A (001)-oriented surface of orthorhombic Ta2NbC3 (Immm) (4.8 Å thick film) was studied in PBE, where its surface energy equals 3.45 J/m2.
Within PBE+D3(BJ), a (100)-oriented surface of orthorhombic ordered InAs0.5Sb0.5 (Pmn21) (6.8 Å thick film) (remark: doubtful: it includes the strain energy of another functional's geometry) is found to have a surface energy of 0.58 J/m2.
Within PET-MAD-S 1.6 (machine-learned potential), a (001)-oriented surface of orthorhombic ordered Hf0.2Ti0.8N (Immm) (22.7 Å thick film) is found to have a surface energy of 3.03 J/m2.
Within PBEsol, a (100)-oriented surface of D022 VAl3 (5.6 Å thick film) is found to have a surface energy of 2.08 J/m2.
A (110)-oriented surface of cubic Li2LuIn (Fm-3m) (9.6 Å thick film) was studied in SevenNet-l3i5 (machine-learned potential), where its surface energy equals 0.53 J/m2.
A (10-10)-oriented surface of hexagonal CsC8 (P6/mmm) (4.3 Å thick film) was studied in PBEsol, where its surface energy equals 2.13 J/m2.
A (110)-oriented surface of chalcopyrite MgSnAs2 (I-42d) (4.3 Å thick film) was studied in LDA (remark: doubtful: it includes the strain energy of another functional's geometry), where its surface energy equals 0.62 J/m2.
Within PET-OMat-S (machine-learned potential), a (101)-oriented surface of tetragonal La2Ni2In (P4/mbm) (6.9 Å thick film) is found to have a surface energy of 0.96 J/m2.
Within PBE+D3(BJ), a (11-20)-oriented surface of CuPt-ordered Ga0.5Al0.5As (10.2 Å thick film) (remark: doubtful: it includes the strain energy of another functional's geometry) is found to have a surface energy of 0.88 J/m2.
Within RPBE, a (001)-oriented surface of monoclinic YNbO4 (P2/c) (5.3 Å thick film) (remark: doubtful: it includes the strain energy of another functional's geometry) is found to have a surface energy of 0.54 J/m2.
Within PBEsol, a (11-20)-oriented surface of hexagonal PbHCl (P63/mmc) (5.9 Å thick film) is found to have a surface energy of 0.22 J/m2.
Within PET-MAD-S 1.6 (machine-learned potential), a (10-11)-oriented surface of trigonal Te (P3121) (14.8 Å thick film) is found to have a surface energy of 0.49 J/m2.
A (111)-oriented surface of alpha-Li2O (10.7 Å thick film) was studied in r2SCAN (remark: doubtful: it includes the strain energy of another functional's geometry), where its surface energy equals 0.66 J/m2.
The (11-20) surface of Ga2S3 (R-3c) (6.2 Å film) was studied in PBE, where its surface energy equals 0.22 J/m2.
Within r2SCAN, the (010) surface of In2GaN2As (Imm2) (3.7 Å film) (remark: doubtful: it includes the strain energy of another functional's geometry) is found to have a surface energy of 0.64 J/m2.
Within LAK, a (11-20)-oriented surface of rhombohedral ordered GaP0.2As0.8 (R3m) (4.0 Å thick film) (remark: doubtful: it includes the strain energy of another functional's geometry) is found to have a surface energy of 0.55 J/m2.
A (11-20)-oriented surface of rhombohedral ordered Hg0.5Mg0.5Se0.5Te0.5 (R3m) (11.2 Å thick film) was studied in r2SCAN+D4 (remark: doubtful: it includes the strain energy of another functional's geometry), where its surface energy equals 0.34 J/m2.
The (001) surface of B11 ZrAg (P4/nmm) (13.1 Å film) was studied in LDA (remark: doubtful: it includes the strain energy of another functional's geometry), where its surface energy equals 2.57 J/m2.
The (110) surface of B2 CoFe (Pm-3m) (9.9 Å film) was studied in PBEsol, where its surface energy equals 2.64 J/m2.
Within PBE, a (100)-oriented surface of orthorhombic ordered Ta0.5Nb0.5P (Imm2) (6.7 Å thick film) is found to have a surface energy of 2.63 J/m2.
A (110)-oriented surface of cubic Ba2AgSb (Fm-3m) (14.8 Å thick film) was studied in PBE+D3(BJ), where its surface energy equals 0.74 J/m2.
A (001)-oriented surface of monoclinic Na2Be2O3 (P21/c) (9.8 Å thick film) was studied in r2SCAN+D3(BJ), where its surface energy equals 1.19 J/m2.
A (110)-oriented surface of B2 PdCu (10.7 Å thick film) was studied in LDA, where its surface energy equals 2.12 J/m2.
Within LDA, the (111) surface of Ag (Fm-3m) (9.6 Å film) is found to have a surface energy of 1.33 J/m2. Measurements on Ag (Fm-3m) find a mean surface energy of 1.14 J/m² (crystal-vapor).
The (11-20) surface of L11 PtCu (R-3m) (9.5 Å film) was studied in MEAM (force field), where its surface energy equals 1.95 J/m2.
A (100)-oriented surface of orthorhombic ordered In0.8Ga0.2P0.4As0.6 (Imm2) (4.2 Å thick film) was studied in r2SCAN (remark: doubtful: it includes the strain energy of another functional's geometry), where its surface energy equals 0.52 J/m2.
Within PBEsol, a (010)-oriented surface of orthorhombic ordered WSi1.5Ge0.5 (Amm2) (4.6 Å thick film) is found to have a surface energy of 2.29 J/m2.
A (010)-oriented surface of orthorhombic Nb2O5 (Pmmn) (6.4 Å thick film) was studied in r2SCAN, where its surface energy equals 0.81 J/m2.
A (110)-oriented surface of chalcopyrite In0.5Ga0.5P (I-42d) (6.0 Å thick film) was studied in PBE (remark: doubtful: it includes the strain energy of another functional's geometry), where its surface energy equals 0.68 J/m2.
The (010) surface of Li2GaAlO4 (C2/m) (7.1 Å film) was studied in PBEsol, where its surface energy equals 1.92 J/m2.
Within RPBE, a (11-20)-oriented surface of rhombohedral TaCu (R-3m) (6.9 Å thick film) (remark: doubtful: it includes the strain energy of another functional's geometry) is found to have a surface energy of 1.73 J/m2.
Within PET-OMat-S (machine-learned potential), a (001)-oriented surface of rocksalt ScSe (Fm-3m) (13.5 Å thick film) is found to have a surface energy of 0.23 J/m2.